Relaxed structures from a DFT study of an adlayer of CO on Al/Cu-terminated η2-CuAl(001) (axes b < c < a)

They can include metastable forms and reference structures, such as a clean host or a free molecule. Learned potentials proposed many of the starting structures, and made any amorphous part.

A slab (Al60C10Cu55O10), relaxed in rev-vdW-DF2 with the first 80 atoms held:
135
Lattice="11.861 0 0 -5.7262 10.3872 0 0 0 30" pbc="T T F"
Al 3.222 1.439 6
Cu 5.719 1.651 6.026
Al -0.295 3.516 6
Cu 2.202 3.728 6.026
Al 8.048 5.594 6
Cu -1.315 5.806 6.026
Al 4.531 7.671 6
Cu 7.028 7.883 6.026
Al 1.013 9.749 6
Cu 3.511 9.961 6.026
Al 8.217 1.863 6.053
Al 4.699 3.94 6.053
Al 1.182 6.018 6.053
Al -2.335 8.095 6.053
Al 6.008 10.173 6.053
Cu 1.074 1.818 7.314
Cu 9.417 3.895 7.314
Cu 5.9 5.973 7.314
Cu 2.382 8.05 7.314
Cu -1.135 10.128 7.314
Cu 10.333 1.429 7.399
Cu 6.815 3.507 7.399
Cu 3.298 5.584 7.399
Cu -0.219 7.662 7.399
Cu -3.737 9.739 7.399
Al 5.745 1.694 8.638
Al 2.228 3.772 8.638
Al -1.29 5.849 8.638
Al 7.054 7.926 8.638
Al 3.536 10.004 8.638
Al 2.954 0.985 8.86
Al -0.563 3.063 8.86
Al 7.78 5.14 8.86
Al 4.263 7.217 8.86
Al 0.745 9.295 8.86
Al 0.163 0.276 9.083
Al 8.507 2.353 9.083
Al 4.989 4.431 9.083
Al 1.472 6.508 9.083
Al -2.046 8.586 9.083
Cu 7.436 0.541 10.321
Cu 3.919 2.618 10.321
Cu 0.401 4.696 10.321
Cu -3.116 6.773 10.321
Cu 5.227 8.851 10.321
Cu 4.834 0.152 10.406
Cu 1.317 2.229 10.406
Cu -2.201 4.307 10.406
Cu 6.143 6.384 10.406
Cu 2.625 8.462 10.406
Al 9.552 0.107 11.668
Cu 0.189 0.319 11.694
Al 2.686 0.531 11.72
Al 6.035 2.185 11.668
Cu 8.532 2.397 11.694
Al -0.832 2.608 11.72
Al 2.517 4.262 11.668
Cu 5.015 4.474 11.694
Al 7.512 4.686 11.72
Al -1 6.34 11.668
Cu 1.497 6.551 11.694
Al 3.995 6.763 11.72
Al -4.518 8.417 11.668
Cu -2.02 8.629 11.694
Al 0.477 8.841 11.72
Cu 7.404 0.486 12.982
Cu 3.886 2.564 12.982
Cu 0.369 4.641 12.982
Cu -3.148 6.718 12.982
Cu 5.195 8.796 12.982
Cu 4.802 0.097 13.067
Cu 1.284 2.175 13.067
Cu -2.233 4.252 13.067
Cu 6.111 6.33 13.067
Cu 2.593 8.407 13.067
Al 0.214 0.362 14.305
Al 8.557 2.44 14.305
Al 5.04 4.517 14.305
Al 1.523 6.595 14.305
Al -1.995 8.672 14.305
Al 5.782 1.757 14.51
Al 2.294 3.852 14.493
Al -1.239 5.935 14.475
Al 7.092 8.023 14.493
Al 3.573 10.067 14.51
Al 0.766 9.329 14.696
Al 2.977 1.036 14.796
Al -0.549 3.141 14.818
Al 7.842 5.191 14.818
Al 4.297 7.262 14.796
Cu 10.256 1.285 16.036
Cu 6.726 3.37 16.035
Cu -0.302 7.522 16.01
Cu 7.67 0.937 16.106
Cu 0.639 5.064 16.114
Cu 3.175 5.468 16.068
Cu -2.909 7.16 16.114
Cu -3.779 9.576 16.068
Cu 4.156 2.974 16.164
Cu 5.424 9.231 16.164
Al 0.552 0.915 17.108
Al 8.879 2.984 17.119
Al 5.36 5.079 17.108
Al -1.485 5.519 17.228
Cu 0.819 9.421 17.196
Al 1.756 7.131 17.332
Al -1.638 9.135 17.332
Al 5.571 1.289 17.386
Al 2.039 3.443 17.351
Al 6.857 7.603 17.351
Al 3.265 9.655 17.385
Cu 3.022 1.078 17.463
Cu -0.493 3.179 17.482
Cu 7.848 5.258 17.482
Cu 4.311 7.321 17.462
C 9.516 0.003 19.188
C 5.964 2.106 19.188
C 2.65 4.013 19.178
C 1.158 6.664 19.195
C -1.761 8.382 19.194
C 7.059 8.421 19.174
C 2.957 0.983 19.319
C -0.58 3.233 19.342
C 7.936 5.211 19.343
C 4.265 7.212 19.318
O 3.048 4.209 20.242
O -4.824 8.87 20.235
O 9.787 0.318 20.262
O 6.111 2.494 20.262
O 0.854 6.52 20.298
O -1.742 8.046 20.296
O 2.933 0.967 20.472
O -0.622 3.32 20.489
O 8.034 5.221 20.489
O 4.266 7.175 20.471

A slab (Al60C10Cu55O10), relaxed in rev-vdW-DF2 with the first 80 atoms held:
135
Lattice="11.861 0 0 -5.7262 10.3872 0 0 0 30" pbc="T T F"
Al 3.222 1.439 6
Cu 5.719 1.651 6.026
Al -0.295 3.516 6
Cu 2.202 3.728 6.026
Al 8.048 5.594 6
Cu -1.315 5.806 6.026
Al 4.531 7.671 6
Cu 7.028 7.883 6.026
Al 1.013 9.749 6
Cu 3.511 9.961 6.026
Al 8.217 1.863 6.053
Al 4.699 3.94 6.053
Al 1.182 6.018 6.053
Al -2.335 8.095 6.053
Al 6.008 10.173 6.053
Cu 1.074 1.818 7.314
Cu 9.417 3.895 7.314
Cu 5.9 5.973 7.314
Cu 2.382 8.05 7.314
Cu -1.135 10.128 7.314
Cu 10.333 1.429 7.399
Cu 6.815 3.507 7.399
Cu 3.298 5.584 7.399
Cu -0.219 7.662 7.399
Cu -3.737 9.739 7.399
Al 5.745 1.694 8.638
Al 2.228 3.772 8.638
Al -1.29 5.849 8.638
Al 7.054 7.926 8.638
Al 3.536 10.004 8.638
Al 2.954 0.985 8.86
Al -0.563 3.063 8.86
Al 7.78 5.14 8.86
Al 4.263 7.217 8.86
Al 0.745 9.295 8.86
Al 0.163 0.276 9.083
Al 8.507 2.353 9.083
Al 4.989 4.431 9.083
Al 1.472 6.508 9.083
Al -2.046 8.586 9.083
Cu 7.436 0.541 10.321
Cu 3.919 2.618 10.321
Cu 0.401 4.696 10.321
Cu -3.116 6.773 10.321
Cu 5.227 8.851 10.321
Cu 4.834 0.152 10.406
Cu 1.317 2.229 10.406
Cu -2.201 4.307 10.406
Cu 6.143 6.384 10.406
Cu 2.625 8.462 10.406
Al 9.552 0.107 11.668
Cu 0.189 0.319 11.694
Al 2.686 0.531 11.72
Al 6.035 2.185 11.668
Cu 8.532 2.397 11.694
Al -0.832 2.608 11.72
Al 2.517 4.262 11.668
Cu 5.015 4.474 11.694
Al 7.512 4.686 11.72
Al -1 6.34 11.668
Cu 1.497 6.551 11.694
Al 3.995 6.763 11.72
Al -4.518 8.417 11.668
Cu -2.02 8.629 11.694
Al 0.477 8.841 11.72
Cu 7.404 0.486 12.982
Cu 3.886 2.564 12.982
Cu 0.369 4.641 12.982
Cu -3.148 6.718 12.982
Cu 5.195 8.796 12.982
Cu 4.802 0.097 13.067
Cu 1.284 2.175 13.067
Cu -2.233 4.252 13.067
Cu 6.111 6.33 13.067
Cu 2.593 8.407 13.067
Al 0.214 0.362 14.305
Al 8.557 2.44 14.305
Al 5.04 4.517 14.305
Al 1.523 6.595 14.305
Al -1.995 8.672 14.305
Al 5.805 1.753 14.517
Al 2.288 3.864 14.474
Al -1.251 5.942 14.494
Al 7.092 8.001 14.52
Al 3.56 10.052 14.526
Al 4.279 7.247 14.697
Al 0.759 9.318 14.707
Al 2.962 1.063 14.818
Al -0.495 3.114 14.817
Al 7.812 5.192 14.806
Cu 10.246 1.288 16.025
Cu 3.195 5.456 16.036
Cu 7.688 0.938 16.136
Cu 4.174 2.98 16.127
Cu 6.694 3.391 16.078
Cu 0.61 5.093 16.123
Cu -0.299 7.498 16.077
Cu 5.454 9.253 16.12
Cu -3.766 9.571 16.076
Cu -2.908 7.159 16.178
Al 0.549 0.902 17.078
Al 8.901 3.035 17.075
Al 2.032 3.444 17.215
Cu 4.341 7.342 17.188
Cu 0.834 9.407 17.195
Al 5.28 5.059 17.323
Al 1.849 7.136 17.33
Al -1.639 9.159 17.341
Al 5.547 1.268 17.357
Al -1.473 5.55 17.38
Al 6.795 7.582 17.391
Al 3.304 9.591 17.387
Cu 3.01 1.115 17.466
Cu -0.485 3.167 17.467
Cu 7.837 5.255 17.475
C 6.14 1.74 19.22
C 4.689 4.551 19.181
C 1.859 6.542 19.25
C 6.985 8.368 19.238
C 3.64 10.32 19.233
C 2.836 1.279 19.311
C -0.417 2.941 19.313
C 7.758 5.13 19.327
C -1.147 5.888 19.331
C -1.707 8.869 19.323
O 9.467 0.283 20.324
O 6.532 1.874 20.295
O 4.381 4.383 20.278
O 6.963 8.767 20.318
O 2.725 1.425 20.449
O 1.964 6.29 20.368
O -0.345 2.796 20.453
O 7.724 5.058 20.478
O -1.072 5.947 20.479
O -1.663 8.838 20.474

A slab (Al60C12Cu55O12), relaxed in rev-vdW-DF2 with the first 80 atoms held:
139
Lattice="11.861 0 0 -5.7262 10.3872 0 0 0 30" pbc="T T F"
Al 3.222 1.439 6
Cu 5.719 1.651 6.026
Al -0.295 3.516 6
Cu 2.202 3.728 6.026
Al 8.048 5.594 6
Cu -1.315 5.806 6.026
Al 4.531 7.671 6
Cu 7.028 7.883 6.026
Al 1.013 9.749 6
Cu 3.511 9.961 6.026
Al 8.217 1.863 6.053
Al 4.699 3.94 6.053
Al 1.182 6.018 6.053
Al -2.335 8.095 6.053
Al 6.008 10.173 6.053
Cu 1.074 1.818 7.314
Cu 9.417 3.895 7.314
Cu 5.9 5.973 7.314
Cu 2.382 8.05 7.314
Cu -1.135 10.128 7.314
Cu 10.333 1.429 7.399
Cu 6.815 3.507 7.399
Cu 3.298 5.584 7.399
Cu -0.219 7.662 7.399
Cu -3.737 9.739 7.399
Al 5.745 1.694 8.638
Al 2.228 3.772 8.638
Al -1.29 5.849 8.638
Al 7.054 7.926 8.638
Al 3.536 10.004 8.638
Al 2.954 0.985 8.86
Al -0.563 3.063 8.86
Al 7.78 5.14 8.86
Al 4.263 7.217 8.86
Al 0.745 9.295 8.86
Al 0.163 0.276 9.083
Al 8.507 2.353 9.083
Al 4.989 4.431 9.083
Al 1.472 6.508 9.083
Al -2.046 8.586 9.083
Cu 7.436 0.541 10.321
Cu 3.919 2.618 10.321
Cu 0.401 4.696 10.321
Cu -3.116 6.773 10.321
Cu 5.227 8.851 10.321
Cu 4.834 0.152 10.406
Cu 1.317 2.229 10.406
Cu -2.201 4.307 10.406
Cu 6.143 6.384 10.406
Cu 2.625 8.462 10.406
Al 9.552 0.107 11.668
Cu 0.189 0.319 11.694
Al 2.686 0.531 11.72
Al 6.035 2.185 11.668
Cu 8.532 2.397 11.694
Al -0.832 2.608 11.72
Al 2.517 4.262 11.668
Cu 5.015 4.474 11.694
Al 7.512 4.686 11.72
Al -1 6.34 11.668
Cu 1.497 6.551 11.694
Al 3.995 6.763 11.72
Al -4.518 8.417 11.668
Cu -2.02 8.629 11.694
Al 0.477 8.841 11.72
Cu 7.404 0.486 12.982
Cu 3.886 2.564 12.982
Cu 0.369 4.641 12.982
Cu -3.148 6.718 12.982
Cu 5.195 8.796 12.982
Cu 4.802 0.097 13.067
Cu 1.284 2.175 13.067
Cu -2.233 4.252 13.067
Cu 6.111 6.33 13.067
Cu 2.593 8.407 13.067
Al 0.214 0.362 14.305
Al 8.557 2.44 14.305
Al 5.04 4.517 14.305
Al 1.523 6.595 14.305
Al -1.995 8.672 14.305
Al 5.777 1.79 14.469
Al 2.287 3.862 14.47
Al -1.255 5.94 14.471
Al 7.113 8.008 14.482
Al 3.573 10.044 14.513
Al 2.961 1.054 14.818
Al -0.509 3.126 14.777
Al 7.816 5.159 14.79
Al 4.286 7.28 14.787
Al 0.762 9.319 14.768
Cu 10.261 1.325 15.943
Cu 7.621 0.855 15.983
Cu 3.221 5.45 16.044
Cu -0.288 7.494 16.044
Cu 4.147 2.98 16.134
Cu 6.734 3.335 16.069
Cu 0.594 5.058 16.081
Cu -2.91 7.132 16.135
Cu 5.427 9.222 16.093
Cu -3.855 9.602 16.075
Al -1.643 9.243 17.088
Al 1.96 3.356 17.179
Al 0.4 0.795 17.334
Al 5.588 1.346 17.337
Al 5.313 5.015 17.301
Al -1.505 5.49 17.328
Al 1.786 7.006 17.317
Al 6.809 7.522 17.318
Cu -0.557 3.16 17.422
Cu 7.845 5.159 17.423
Cu 4.29 7.397 17.412
Cu 0.865 9.376 17.413
Cu 2.998 1.078 17.466
Al 8.747 2.646 17.467
Al 3.449 9.966 17.509
C 8.92 1.183 19.028
C 1.599 6.127 19.121
C -1.289 6.401 19.112
C -0.13 0.257 19.201
C 5.988 1.851 19.241
C 4.695 4.581 19.169
C -4.404 8.014 19.158
C 2.93 1.113 19.328
C -0.555 3.266 19.282
C 7.894 4.916 19.264
C 4.222 7.639 19.253
C 0.946 9.252 19.268
O 8.894 1.159 20.212
O 1.615 5.741 20.207
O -1.317 6.872 20.163
O -3.986 8.205 20.213
O 11.584 0.055 20.326
O 4.353 4.439 20.257
O 6.134 2.047 20.364
O -0.559 3.36 20.43
O 7.935 4.781 20.409
O 4.185 7.778 20.398
O 1.031 9.177 20.414
O 2.879 1.177 20.475

A slab (Al60C12Cu55O12), relaxed in rev-vdW-DF2 with the first 80 atoms held:
139
Lattice="11.861 0 0 -5.7262 10.3872 0 0 0 30" pbc="T T F"
Al 3.222 1.439 6
Cu 5.719 1.651 6.026
Al -0.295 3.516 6
Cu 2.202 3.728 6.026
Al 8.048 5.594 6
Cu -1.315 5.806 6.026
Al 4.531 7.671 6
Cu 7.028 7.883 6.026
Al 1.013 9.749 6
Cu 3.511 9.961 6.026
Al 8.217 1.863 6.053
Al 4.699 3.94 6.053
Al 1.182 6.018 6.053
Al -2.335 8.095 6.053
Al 6.008 10.173 6.053
Cu 1.074 1.818 7.314
Cu 9.417 3.895 7.314
Cu 5.9 5.973 7.314
Cu 2.382 8.05 7.314
Cu -1.135 10.128 7.314
Cu 10.333 1.429 7.399
Cu 6.815 3.507 7.399
Cu 3.298 5.584 7.399
Cu -0.219 7.662 7.399
Cu -3.737 9.739 7.399
Al 5.745 1.694 8.638
Al 2.228 3.772 8.638
Al -1.29 5.849 8.638
Al 7.054 7.926 8.638
Al 3.536 10.004 8.638
Al 2.954 0.985 8.86
Al -0.563 3.063 8.86
Al 7.78 5.14 8.86
Al 4.263 7.217 8.86
Al 0.745 9.295 8.86
Al 0.163 0.276 9.083
Al 8.507 2.353 9.083
Al 4.989 4.431 9.083
Al 1.472 6.508 9.083
Al -2.046 8.586 9.083
Cu 7.436 0.541 10.321
Cu 3.919 2.618 10.321
Cu 0.401 4.696 10.321
Cu -3.116 6.773 10.321
Cu 5.227 8.851 10.321
Cu 4.834 0.152 10.406
Cu 1.317 2.229 10.406
Cu -2.201 4.307 10.406
Cu 6.143 6.384 10.406
Cu 2.625 8.462 10.406
Al 9.552 0.107 11.668
Cu 0.189 0.319 11.694
Al 2.686 0.531 11.72
Al 6.035 2.185 11.668
Cu 8.532 2.397 11.694
Al -0.832 2.608 11.72
Al 2.517 4.262 11.668
Cu 5.015 4.474 11.694
Al 7.512 4.686 11.72
Al -1 6.34 11.668
Cu 1.497 6.551 11.694
Al 3.995 6.763 11.72
Al -4.518 8.417 11.668
Cu -2.02 8.629 11.694
Al 0.477 8.841 11.72
Cu 7.404 0.486 12.982
Cu 3.886 2.564 12.982
Cu 0.369 4.641 12.982
Cu -3.148 6.718 12.982
Cu 5.195 8.796 12.982
Cu 4.802 0.097 13.067
Cu 1.284 2.175 13.067
Cu -2.233 4.252 13.067
Cu 6.111 6.33 13.067
Cu 2.593 8.407 13.067
Al 0.214 0.362 14.305
Al 8.557 2.44 14.305
Al 5.04 4.517 14.305
Al 1.523 6.595 14.305
Al -1.995 8.672 14.305
Al 5.797 1.769 14.522
Al 2.275 3.844 14.494
Al -1.25 5.926 14.495
Al 7.094 8.009 14.519
Al 3.566 10.055 14.513
Al -0.547 3.09 14.692
Al 4.282 7.239 14.703
Al 0.755 9.323 14.705
Al 2.986 1.029 14.801
Al 7.803 5.189 14.801
Cu 10.239 1.271 16.024
Cu 7.688 0.938 16.125
Cu 6.725 3.373 16.106
Cu 0.639 5.099 16.086
Cu 3.191 5.428 16.06
Cu -0.306 7.493 16.061
Cu 5.452 9.264 16.122
Cu -3.811 9.594 16.106
Cu 4.145 2.987 16.165
Cu -2.904 7.149 16.164
Cu -0.491 3.186 17.164
Cu 4.339 7.335 17.179
Cu 0.808 9.421 17.182
Al 0.482 0.903 17.29
Al 8.901 2.936 17.29
Al 1.972 3.413 17.34
Al 5.286 5.041 17.323
Al -1.481 5.453 17.34
Al 1.846 7.145 17.302
Al -1.657 9.139 17.328
Cu 3.03 1.087 17.441
Al 5.577 1.304 17.381
Cu 7.833 5.256 17.444
Al 6.792 7.589 17.375
Al 3.295 9.597 17.369
C 0.087 0.868 19.256
C 3.066 1.046 19.297
C 6.002 1.789 19.293
C 9.062 2.566 19.255
C 1.824 3.774 19.304
C 4.818 4.8 19.269
C 7.788 5.268 19.299
C -1.08 5.489 19.301
C 1.752 6.963 19.296
C 6.917 8.171 19.301
C -1.74 8.578 19.262
C 3.418 9.786 19.357
O -0.063 1.003 20.389
O 6.18 1.912 20.422
O 9.252 2.499 20.389
O 1.628 3.851 20.435
O 4.608 4.81 20.4
O -0.914 5.35 20.432
O 1.79 7.01 20.446
O -1.696 8.376 20.394
O 6.873 8.371 20.433
O 3.099 1.035 20.451
O 7.766 5.291 20.454
O 3.394 9.73 20.507

A slab (Al60C12Cu55O12), relaxed in rev-vdW-DF2 with the first 80 atoms held:
139
Lattice="11.861 0 0 -5.7262 10.3872 0 0 0 30" pbc="T T F"
Al 3.222 1.439 6
Cu 5.719 1.651 6.026
Al -0.295 3.516 6
Cu 2.202 3.728 6.026
Al 8.048 5.594 6
Cu -1.315 5.806 6.026
Al 4.531 7.671 6
Cu 7.028 7.883 6.026
Al 1.013 9.749 6
Cu 3.511 9.961 6.026
Al 8.217 1.863 6.053
Al 4.699 3.94 6.053
Al 1.182 6.018 6.053
Al -2.335 8.095 6.053
Al 6.008 10.173 6.053
Cu 1.074 1.818 7.314
Cu 9.417 3.895 7.314
Cu 5.9 5.973 7.314
Cu 2.382 8.05 7.314
Cu -1.135 10.128 7.314
Cu 10.333 1.429 7.399
Cu 6.815 3.507 7.399
Cu 3.298 5.584 7.399
Cu -0.219 7.662 7.399
Cu -3.737 9.739 7.399
Al 5.745 1.694 8.638
Al 2.228 3.772 8.638
Al -1.29 5.849 8.638
Al 7.054 7.926 8.638
Al 3.536 10.004 8.638
Al 2.954 0.985 8.86
Al -0.563 3.063 8.86
Al 7.78 5.14 8.86
Al 4.263 7.217 8.86
Al 0.745 9.295 8.86
Al 0.163 0.276 9.083
Al 8.507 2.353 9.083
Al 4.989 4.431 9.083
Al 1.472 6.508 9.083
Al -2.046 8.586 9.083
Cu 7.436 0.541 10.321
Cu 3.919 2.618 10.321
Cu 0.401 4.696 10.321
Cu -3.116 6.773 10.321
Cu 5.227 8.851 10.321
Cu 4.834 0.152 10.406
Cu 1.317 2.229 10.406
Cu -2.201 4.307 10.406
Cu 6.143 6.384 10.406
Cu 2.625 8.462 10.406
Al 9.552 0.107 11.668
Cu 0.189 0.319 11.694
Al 2.686 0.531 11.72
Al 6.035 2.185 11.668
Cu 8.532 2.397 11.694
Al -0.832 2.608 11.72
Al 2.517 4.262 11.668
Cu 5.015 4.474 11.694
Al 7.512 4.686 11.72
Al -1 6.34 11.668
Cu 1.497 6.551 11.694
Al 3.995 6.763 11.72
Al -4.518 8.417 11.668
Cu -2.02 8.629 11.694
Al 0.477 8.841 11.72
Cu 7.404 0.486 12.982
Cu 3.886 2.564 12.982
Cu 0.369 4.641 12.982
Cu -3.148 6.718 12.982
Cu 5.195 8.796 12.982
Cu 4.802 0.097 13.067
Cu 1.284 2.175 13.067
Cu -2.233 4.252 13.067
Cu 6.111 6.33 13.067
Cu 2.593 8.407 13.067
Al 0.214 0.362 14.305
Al 8.557 2.44 14.305
Al 5.04 4.517 14.305
Al 1.523 6.595 14.305
Al -1.995 8.672 14.305
Al 5.8 1.774 14.495
Al 2.272 3.86 14.466
Al -1.234 5.931 14.493
Al 7.1 7.969 14.508
Al 3.561 10.107 14.477
Al 2.973 1.055 14.761
Al -0.521 3.087 14.789
Al 7.805 5.203 14.808
Al 4.282 7.243 14.767
Al 0.778 9.347 14.806
Cu -3.811 9.626 15.948
Cu 3.205 5.436 16.02
Cu 5.405 9.171 15.974
Cu 10.261 1.269 16.065
Cu 4.143 2.98 16.11
Cu 6.766 3.35 16.064
Cu 0.611 5.064 16.133
Cu -2.906 7.148 16.125
Cu -0.336 7.537 16.075
Cu 7.655 0.914 16.168
Al 5.381 5.085 17.073
Al 1.863 7.177 17.096
Al 8.861 2.921 17.332
Al 2.045 3.446 17.324
Al -1.52 5.44 17.335
Al -1.778 9.15 17.326
Cu 2.946 1.091 17.385
Al 5.51 1.33 17.354
Cu -0.45 3.081 17.414
Cu 4.356 7.335 17.418
Al 3.393 9.701 17.365
Al 0.377 0.524 17.496
Cu 7.83 5.307 17.453
Al 6.95 7.861 17.487
Cu 0.794 9.408 17.472
C -5.147 9.39 19.029
C 2.499 4.238 19.124
C 2.784 1.144 19.235
C 5.604 2.215 19.163
C -0.284 2.834 19.247
C -0.805 5.894 19.161
C -2.26 8.562 19.196
C 8.593 2.642 19.3
C 7.626 5.525 19.289
C 4.431 7.161 19.271
C 0.816 9.334 19.331
C 3.852 10.182 19.262
O 5.531 2.678 20.215
O 2.683 4.593 20.201
O -0.35 6.058 20.206
O -5.155 9.354 20.214
O -2.409 8.32 20.311
O 2.698 1.215 20.383
O 8.501 2.605 20.446
O -0.157 2.723 20.389
O 7.511 5.675 20.426
O 4.515 7.069 20.414
O 4.003 10.339 20.391
O 0.831 9.326 20.483

A slab (Al60C12Cu55O12), relaxed in rev-vdW-DF2 with the first 80 atoms held:
139
Lattice="11.861 0 0 -5.7262 10.3872 0 0 0 30" pbc="T T F"
Al 3.222 1.439 6
Cu 5.719 1.651 6.026
Al -0.295 3.516 6
Cu 2.202 3.728 6.026
Al 8.048 5.594 6
Cu -1.315 5.806 6.026
Al 4.531 7.671 6
Cu 7.028 7.883 6.026
Al 1.013 9.749 6
Cu 3.511 9.961 6.026
Al 8.217 1.863 6.053
Al 4.699 3.94 6.053
Al 1.182 6.018 6.053
Al -2.335 8.095 6.053
Al 6.008 10.173 6.053
Cu 1.074 1.818 7.314
Cu 9.417 3.895 7.314
Cu 5.9 5.973 7.314
Cu 2.382 8.05 7.314
Cu -1.135 10.128 7.314
Cu 10.333 1.429 7.399
Cu 6.815 3.507 7.399
Cu 3.298 5.584 7.399
Cu -0.219 7.662 7.399
Cu -3.737 9.739 7.399
Al 5.745 1.694 8.638
Al 2.228 3.772 8.638
Al -1.29 5.849 8.638
Al 7.054 7.926 8.638
Al 3.536 10.004 8.638
Al 2.954 0.985 8.86
Al -0.563 3.063 8.86
Al 7.78 5.14 8.86
Al 4.263 7.217 8.86
Al 0.745 9.295 8.86
Al 0.163 0.276 9.083
Al 8.507 2.353 9.083
Al 4.989 4.431 9.083
Al 1.472 6.508 9.083
Al -2.046 8.586 9.083
Cu 7.436 0.541 10.321
Cu 3.919 2.618 10.321
Cu 0.401 4.696 10.321
Cu -3.116 6.773 10.321
Cu 5.227 8.851 10.321
Cu 4.834 0.152 10.406
Cu 1.317 2.229 10.406
Cu -2.201 4.307 10.406
Cu 6.143 6.384 10.406
Cu 2.625 8.462 10.406
Al 9.552 0.107 11.668
Cu 0.189 0.319 11.694
Al 2.686 0.531 11.72
Al 6.035 2.185 11.668
Cu 8.532 2.397 11.694
Al -0.832 2.608 11.72
Al 2.517 4.262 11.668
Cu 5.015 4.474 11.694
Al 7.512 4.686 11.72
Al -1 6.34 11.668
Cu 1.497 6.551 11.694
Al 3.995 6.763 11.72
Al -4.518 8.417 11.668
Cu -2.02 8.629 11.694
Al 0.477 8.841 11.72
Cu 7.404 0.486 12.982
Cu 3.886 2.564 12.982
Cu 0.369 4.641 12.982
Cu -3.148 6.718 12.982
Cu 5.195 8.796 12.982
Cu 4.802 0.097 13.067
Cu 1.284 2.175 13.067
Cu -2.233 4.252 13.067
Cu 6.111 6.33 13.067
Cu 2.593 8.407 13.067
Al 0.214 0.362 14.305
Al 8.557 2.44 14.305
Al 5.04 4.517 14.305
Al 1.523 6.595 14.305
Al -1.995 8.672 14.305
Al 5.786 1.766 14.512
Al 2.271 3.843 14.51
Al -1.247 5.917 14.495
Al 7.111 8.024 14.498
Al 3.575 10.074 14.495
Al -0.541 3.087 14.701
Al 0.757 9.327 14.702
Al 2.982 1.033 14.793
Al 7.8 5.202 14.801
Al 4.307 7.263 14.801
Cu 10.244 1.265 16.042
Cu -0.321 7.505 16.042
Cu 7.683 0.944 16.113
Cu 6.766 3.346 16.061
Cu 0.635 5.107 16.111
Cu 3.181 5.462 16.062
Cu -3.813 9.609 16.092
Cu 4.134 2.983 16.165
Cu -2.881 7.144 16.157
Cu 5.437 9.236 16.156
Al 5.352 5.044 17.096
Cu -0.475 3.183 17.18
Cu 0.807 9.431 17.182
Al 0.471 0.889 17.321
Al 8.917 2.95 17.297
Al 1.795 7.156 17.297
Al -1.658 9.15 17.323
Cu 3.018 1.092 17.445
Al 5.568 1.301 17.373
Al 1.969 3.424 17.369
Cu 7.816 5.271 17.444
Al -1.488 5.449 17.361
Cu 4.359 7.31 17.442
Al 6.902 7.671 17.388
Al 3.281 9.636 17.362
C 5.896 2.002 19.238
C -0.004 0.752 19.266
C 2.995 1.043 19.3
C 9.032 2.615 19.268
C 2.366 4.043 19.251
C 7.573 5.236 19.285
C -1.183 5.439 19.342
C 1.444 7.112 19.267
C 4.441 7.053 19.279
C 7.243 8.277 19.279
C -1.576 8.645 19.263
C 3.161 9.89 19.346
O 5.992 2.296 20.346
O -0.217 0.808 20.396
O 9.193 2.557 20.407
O 2.529 4.265 20.367
O 7.4 5.229 20.426
O 4.515 6.876 20.417
O 1.312 7.232 20.406
O -4.516 8.465 20.41
O -1.438 8.471 20.393
O 3 1.048 20.455
O -1.054 5.279 20.475
O 2.978 9.917 20.483
